Calculations on tetragonal AuCrSc₂C (space group #123) with r²SCAN with spin–orbit coupling yield an orbital moment of Sc for c-axis magnetisation of -0.008 μ_B, an orbital moment of Cr for c-axis magnetisation of -0.011 μ_B, an orbital moment of Au for c-axis magnetisation of 0.037 μ_B, a m_L(Sc) with spins along the a direction of 0.006 μ_B and a m_L(Au) with spins along the a direction of 0.025 μ_B.
Calculations on orthorhombic NiCu₂S₃ (space group #44) with DFT (r2SCAN) yield a paramagnetic Curie temperature θ_p of 28 K.
Calculations on rhombohedral NiCr₃S₆O₂₄ (space group #146) (temp. 300 K) with r²SCAN+U yield a 4ph percentage of the scattering rate of heat-carrying modes of 17 and a percentage of lattice thermal conductivity from wave-like tunnelling of 33.
With r²SCAN+rVV10 with HSE06 band edges, we obtain for tetragonal Cu₂ZnGeTe₄(001)/tetragonal BiOF(001) (remark: this method missed its lab check) a conduction band step from BiOF to Cu₂ZnGeTe₄ of -0.75 eV.
Calculations on tetragonal Ni₄Co₃W (space group #139) with r²SCAN with spin–orbit coupling yield an anisotropy constant K of 4.22 MJ/m³, a magnetic anisotropy ΔE of 0.34 meV per magnetic atom, a magnetocrystalline anisotropy field μ₀H_A of 12 T, a magnetic hardness parameter √(K/(μ₀M_s²)) of 2.71 and an upper limit of the energy product of 144 kJ/m³.
Calculations on monoclinic PtNa₄O₄ (space group #12) with hybrid DFT (HSE06) yield a calculated smallest direct gap of 1.54 eV.
Calculations on the point defect Va_O in M-type yttrium orthotantalate (Wyck. 8f, x/a = 0.24, y/b = 0.47, z/c = 0.21) with hybrid DFT (HSE06) yield an E(−2/−1) - E_VBM of 5.60 eV and an E_CBM - E(−2/−1) of 0.12 eV.
Calculations on β-selenious anhydride (temp. 300 K) with r²SCAN+rVV10 yield a phonon frequency below which 50% of the heat is carried of 84 cm^-1.
With r²SCAN with spin–orbit coupling, we obtain for tetragonal Ni₂Co₃ (space group #123) an anisotropy constant K of 0.50 MJ/m³, a magnetic anisotropy ΔE of 0.033 meV per magnetic atom, a magnetocrystalline anisotropy field μ₀H_A of 0.82 T, a magnetic hardness parameter √(K/(μ₀M_s²)) of 0.52 and an upper limit of the energy product of 464 kJ/m³.
With r²SCAN+rVV10, we obtain for the Mössbauer hyperfine parameters of 193Ir in triclinic IrTe₇Cl₇ (space group #2) a quadrupole splitting (QS) at the Ir site of -0.67 mm/s, an electric field gradient V_zz at Ir of -4.16 ×10²¹ V/m² and a η of the EFG at Ir of 0.47.
Calculations on triclinic MnHg₂CsBr₈ (space group #2) with r²SCAN+U+rVV10 yield an electric field gradient V_zz at Hg of 27.0 ×10²¹ V/m² and a η of the EFG at Hg of 0.55.
Calculations on monoclinic Pt₄Ru₂W (space group #12) with DFT (r2SCAN) yield a η of the EFG at W of 0.01.
With HSE06 with spin–orbit coupling, we obtain for electrons as charge carriers in triclinic C₂H₃KN₈O₂ (space group #2) a Seebeck coefficient S at T = 300 K and doping concentration 1e+21 cm⁻³ of -75 μV K⁻¹.
With DFT (r2SCAN), we obtain for the Mössbauer hyperfine parameters of 189Os in tetragonal OsCs₂O₂F₄ (space group #139) an Os IS (vs. 189Ir source) of -0.26 mm/s, an electric quadrupole interaction parameter eQV_zz for osmium of -33.47 mm/s, an electric field gradient V_zz at Os of -47.0 ×10²¹ V/m² and a η of the EFG at Os of 0.00.
Calculations on trigonal V₂Li₂SeS₃ (space group #156) with DFT (r2SCAN) yield a maximum spin moment within an atomic sphere of 1.32 μ_B.
With r²SCAN+U, we obtain for trigonal Ir₂NiF₉ (space group #150) a magnitude of the Ir quadrupole coupling constant of 336 MHz and a frequency of the uppermost Ir NQR line of 168 MHz.
With r²SCAN+rVV10, we obtain for monoclinic Se₂S (space group #4) a one-dimensional r.m.s. amplitude of vibration of selenium atoms at 298 K of 0.145 Å and a one-dimensional r.m.s. amplitude of vibration of sulfur atoms at 298 K of 0.150 Å.
Calculations on hexagonal PdCa₆Ge₂ (space group #189) with DFT (r2SCAN) yield a magnitude of the Ge quadrupole coupling constant of 11.7 MHz and a frequency of the uppermost Ge NQR line of 1.95 MHz.
With r²SCAN with spin–orbit coupling, we obtain for holes in Nb2PdS5 (space group C2/m) (remark: The undoped crystal's own electrons and holes change the coefficient by 10 μV/K or more up to 10²¹ per cm³ at 300 K, up to 10²¹ at 600 K and up to 10²¹ at 900 K, and the second set's often at heavier doping and lower temperature too. Those values, of which some even have their sign reversed, hang on the overlap, and on giving electrons and holes the same relaxation time. r2SCAN can close a real gap) a Seebeck coefficient S at T = 900 K and doping concentration 1e+21 cm⁻³ of 8 μV K⁻¹.
Calculations on tetragonal Li₂Cu₂O₉S₂ (space group #77) with DFT (r2SCAN) yield a one-dimensional r.m.s. amplitude of vibration of lithium atoms at 0 K of 0.094 Å, a one-dimensional r.m.s. amplitude of vibration of copper atoms at 0 K of 0.043 Å, a one-dimensional r.m.s. amplitude of vibration of sulfur atoms at 0 K of 0.043 Å and a one-dimensional r.m.s. amplitude of vibration of oxygen atoms at 0 K of 0.064 Å.
Calculations on monoclinic CoBa₂SbO₆ (space group #12) with r²SCAN+U yield a magnetization M of 0.00 μB per atom.
Calculations on the point defect Sb_Ge in tetragonal germanium(IV) oxide (in the growth environment that most promotes this defect) with r²SCAN with HSE06 band edges (remark: further charges may be stable) yield a defect formation energy E^f for a mid-gap Fermi level of -0.08 eV.
Calculations on the Mössbauer hyperfine parameters of 197Au in monoclinic Sn₂Au₂PdSb₂ (space group #12) with DFT (r2SCAN) yield a quadrupole splitting (QS) at the Au site of 0.83 mm/s, an electric field gradient V_zz at Au of 7.78 ×10²¹ V/m² and a η of the EFG at Au of 0.02.
Calculations on monoclinic CuCoY₂ (space group #11) with r²SCAN with spin–orbit coupling yield a m_orb(Co) for M ∥ [1 0 0.35] of 0.069 μ_B and a m_orb(Cu) for M ∥ [1 0 0.35] of 0.003 μ_B.